Computed values

optB88-vdW//r²SCAN+rVV10 predicts that HfCl4 adsorbed on a full inhibitor layer of pyridine (bound by pyridine → C5H4N* + ½ H2; 4.6 per nm²) on Mo (110), bare (cell footprint 1.54 nm²) (remark: not checked against measurements) has an E_ads of the molecule (negative = bound) of -0.48 eV.